compound  space group  system  theory  remark  result
FePtCo2Mn4Pd4  P1, no. 1  (2,2) superlattice  DFT-PBEsol  not the ground state  spin polarisation of the electronic states near the Fermi level -20.46 %
HfTiI5Br  Amm2, no. 38  (2,2) superlattice  DFT (LDA)  doubtful: the k-mesh, or the interpolation on it, may be too coarse  spin polarisation of the electronic states near the Fermi level 40.59 %; maximum local spin moment 0.506 Bohr magnetons
ordered Hf0.5Ti0.5Cl3  P-31m, no. 162  -  DFT (LDA)  doubtful: the k-mesh, or the interpolation on it, may be too coarse  spin polarisation of the electronic states near the Fermi level 49.17 %; maximum local spin moment 0.507 Bohr magnetons
Mn2Ga2Se5  -  two-dimensional crystal, bilayer, 0° twist, Se atop Se  r2SCAN+rVV10  doubtful  spin polarisation of the electronic states near the Fermi level 72.87 %
Ir3PtCo2  P3m1  -  DFT-HSE06  doubtful: the cells may be in different spin or electronic states, so their differences needn't come from the stated change  spin polarisation of the electronic states near the Fermi level -3.26 %; maximum local spin moment 2.295 Bohr magnetons
MoRh2Al3  P4/mmm, no. 123  -  MGGAC  -  spin polarisation of the electronic states near the Fermi level 24.62 %; maximum local spin moment 0.535 Bohr magnetons
MnVRh2  P4/mmm, no. 123  (3,3) superlattice  DFT-PBEsol  not the ground state  spin polarisation of the electronic states near the Fermi level 8.43 %
Co2Cu3Pd3  Pmmn, no. 59  (2,2) superlattice  DFT-r2SCAN  -  spin polarisation of the electronic states near the Fermi level -48.21 %; maximum local spin moment 2.179 Bohr magnetons